Calculated properties

compound; space group; case; theory; result
L12 Ag3In; -; biaxially strained by -0.5% in the (001) plane; DFT-r2SCAN; ρλ along the c-axis 9.351 10⁻¹⁶ Ω m²
InBN2; P-4m2; -; WC; directionally averaged hole effective mass (harmonic mean) 0.300 mₑ
ordered InP0.5As0.5; R-3m; -; DFT-PBEsol; elastic Debye temperature θ_D 268.2 K
AlB2P3; I-4m2; -; PET-MAD-S 1.6 (machine-learned potential); "Voigt–Reuss–Hill shear modulus 95.62 GPa; VRH Young's modulus 229.2 GPa; C11 254.7 GPa; C12 36.76 GPa; C13 73.81 GPa; C33 265.3 GPa"